Sc6In2N (space group Fm-3m), neutral interstitial H atom, 36-atom supercell, elemental reference states by optB88-vdW (remark: doubtful: it includes the strain energy of another functional's geometry) → formation energy -0.76 eV
Sr3La3ScSe8 (space group R-3m), neutral Se vacancy (6-fold site), 30-atom cell, from the pure elements by WC (remark: doubtful: it includes the strain energy of another functional's geometry) → formation energy 5.10 eV
In2Ga2SSe3 (space group Pm), neutral vacant Ga site (next to 1 Ga, 2 S and 1 Se), 32-atom supercell, elemental reference states by HSE06+D3(BJ) (remark: doubtful: it includes the strain energy of another functional's geometry) → formation energy 3.26 eV
Na4AgI5 (space group R-3m), neutral vacant I site (site 2 of 3), 30-atom supercell, elemental reference states by r2SCAN+rVV10 (remark: doubtful: it includes the strain energy of another functional's geometry) → formation energy 4.22 eV